First-principles data

[DFT (r2SCAN)] Fe5Pt5Pd2 (100) [C2/m], 12.1 Å thick layer (remark: doubtful: it includes the strain energy of another functional's geometry): surface energy = 2.1 J/m²
[DFT-LDA] Ga2SeTe2 (010) [Cc], 7.0 Å thick layer (remark: doubtful: it includes the strain energy of another functional's geometry): surface energy = 0.5 J/m²
[DFT (PBEsol)] Sc5IrIn4 (110) [P4/mmm], 6.7 Å thick layer: surface energy = 1.2 J/m²
[hybrid DFT (HSE06)] Ag2SiSeTe2 [Cmc21], (010) surface, 3.7 Å film: surface energy = 0.2 J/m²
[vdW-DF2] TaPd5Zn4 (110) [P4/mmm], 4.0 Å thick layer (remark: doubtful: it includes the strain energy of another functional's geometry): surface energy = 1.0 J/m²
[DFT-LDA] W2Mo (101) [I4/mmm], 11.9 Å thick layer (remark: doubtful: it includes the strain energy of another functional's geometry): surface energy = 4.0 J/m²
[DFT (PBEsol)] AuGa2 [Fm-3m], (111) surface, 3.5 Å film: surface energy = 0.7 J/m²
[HISS] Nb2Ru3In (110) [P4/mmm], 6.7 Å thick layer (remark: doubtful: it includes the strain energy of another functional's geometry): surface energy = 2.2 J/m²
[DFT (PBEsol)] WCo [R-3m], (10-10) surface, 6.2 Å film: surface energy = 2.8 J/m²
[DFT (r2SCAN)] calcium nitride hydride (11-20) [R-3m], 3.5 Å thick layer: surface energy = 1.0 J/m²
[PBEsol+D3(BJ)] AuSn (110) [P4/mmm], 4.9 Å thick layer (remark: doubtful: it includes the strain energy of another functional's geometry): surface energy = 1.0 J/m²
[SCAN+rVV10] Sr2CaAg6 [P6/mmm], (10-10) surface, 21.2 Å film (remark: doubtful: it includes the strain energy of another functional's geometry): surface energy = 0.9 J/m²
[DFT (r2SCAN)] Cd2SeTe (110) [I-42d], 4.4 Å thick layer: surface energy = 0.3 J/m²
[HSE12s] Ga2BN3 (100) [Imm2], 4.4 Å thick layer (remark: doubtful: it includes the strain energy of another functional's geometry): surface energy = 1.8 J/m²
[DFT (PBEsol)] CdSnS2 (11-20) [P63mc], 9.9 Å thick layer: surface energy = 0.2 J/m²
[PET-OMat-S (machine-learned potential)] iron monoaluminide (110) [Imma], 9.6 Å thick layer: surface energy = 2.1 J/m²